We ran r2SCAN+U on monoclinic AgCu3F6 in C2/m and found that its largest local spin moment inside an integration sphere is 0.74 Bohr magnetons, its average spin splitting within 1 eV below the valence band maximum is 0.046 eV, its mean spin splitting ⟨ΔEs⟩ of the empty bands (lowest 1 eV) is 0.020 eV and its min E(other magnetic orders) − min E(altermagnetic orders) is -0.3 meV per magnetic atom.
We ran r2SCAN meta-GGA on Mn3AsN in I4/mcm and found that its largest local spin moment inside an integration sphere is 3.63 Bohr magnetons and its min E(other magnetic orders) − min E(altermagnetic orders) is -29 meV per magnetic atom.
When monoclinic CuCrW2O8 in C2/c is calculated with r2SCAN+U, the largest local spin moment inside an integration sphere is 2.42 Bohr magnetons.
When tetragonal Y3FePt12 in P4/mmm is calculated with r2SCAN meta-GGA, the largest local spin moment inside an integration sphere is 3.64 Bohr magnetons.
When PuTaN3 in Pnma is calculated with r2SCAN meta-GGA, the largest local spin moment inside an integration sphere is 3.60 Bohr magnetons and the min E(other magnetic orders) − min E(altermagnetic orders) is -4.3 meV per magnetic atom.
We ran r2SCAN meta-GGA on monoclinic Ti2Se3 in P2_1/m and found that its largest local spin moment inside an integration sphere is 0.59 Bohr magnetons.
We ran r2SCAN meta-GGA on AgCrZrSe4 in Imma and found that its largest local spin moment inside an integration sphere is 2.96 Bohr magnetons and its min E(other magnetic orders) − min E(altermagnetic orders) is -38 meV per magnetic atom.
We ran r2SCAN meta-GGA on orthorhombic CaZr2IrO8 in Cmmm and found that its largest local spin moment inside an integration sphere is 1.04 Bohr magnetons.
We ran r2SCAN meta-GGA on tetragonal Mg4VPt5 in P4/mmm and found that its largest local spin moment inside an integration sphere is 1.69 Bohr magnetons.
We ran r2SCAN meta-GGA on tetragonal HgMn(SeCN)4 in I-4 and found that its largest local spin moment inside an integration sphere is 3.92 Bohr magnetons.
We ran r2SCAN+rVV10 on triclinic Li2BaTcCl8 in P-1 and found that its largest local spin moment inside an integration sphere is 2.02 Bohr magnetons.
We ran r2SCAN+rVV10 on monoclinic RbLuNiS3 in P2_1/m and found that its largest local spin moment inside an integration sphere is 1.04 Bohr magnetons.